[RPBE] Ag7Bi8As9 (001) surface [Pm] (remark: relaxed again to a volume 9% larger than its try's): RPBE-calculated adsorption energy E_ads for COOH = 0.23 eV
[r²SCAN+rVV10] LiGeSi3As4 [C2/m]: elongation of the equilibrium morphology = 1.21, Wulff shape flatness = 2.41, largest {hkl} Wulff area fraction = 52 %, weighted surface energy γ̄ (Wulff shape) = 0.44 J/m², energy of formation for a particle 5 nanometres in size = -0.077 eV per atom, particle sphericity from the Wulff construction = 0.75
[r²SCAN] TiTaP2 [R-3m]: ΔHf = -0.77 eV per atom
[r²SCAN+rVV10] KMg4Te4I [P213]: volume per atom = 34.4 Å³/atom
[r²SCAN] skutterudite Sn3Ir2S3: crystal density = 8.28 g/cm3, energy relative to competing phases = -48 meV per atom, E_coh = 4.67 eV per atom [experiment: IrSn1.5S1.5 (alloy, skutterudite-type, ordered anions, R-3): density = 8.42 g/cm³ (298 K, X-ray density)]
[r²SCAN] MgInI3 [Pnma]: theoretical bandgap = 2.31 eV
[HSE] Mg2ZnTe3O12 [C2/m]: theoretical bandgap = 3.58 eV
[HSE] CuAlI4 [P-43n]: theoretical minimum direct band gap = 4.10 eV
[r²SCAN] Pt3Cu2 (0001) surface [P3m1]: surface energy = 1.05 J/m²
[r²SCAN] MnCo7As23S [P1]: ΔHf = -0.26 eV per atom
[r²SCAN] Nb6I13F (111) surface [Aea2]: surface energy = 0.08 J/m²
[HSEsol] cubic spinel zinc gallate: theoretical bandgap = 4.50 eV
[a search for surface states (r²SCAN)] delafossite copper scandium oxide [R-3m]: theoretical in-gap extent of unoccupied surface states below the bulk CBM = 0.00 eV, theoretical extent of occupied surface states into the band gap = 0.09 eV, theoretical part of the energy gap Eg taken up by surface states = 0.09 eV
[r²SCAN] Nb7C6 [R-3]: magnetic moment = 0.00 μB per atom
[HSE] KLi2NbS4 [I-42m]: theoretical bandgap = 3.03 eV
[r²SCAN+rVV10] RbSc13Ti6S32 [P-1]: elongation of the equilibrium morphology = 1.03, Wulff shape flatness = 3.15, largest {hkl} Wulff area fraction = 61 %, weighted surface energy γ̄ (Wulff shape) = 0.38 J/m², energy of formation for a particle 5 nanometres in size = -1.830 eV per atom, particle sphericity from the Wulff construction = 0.71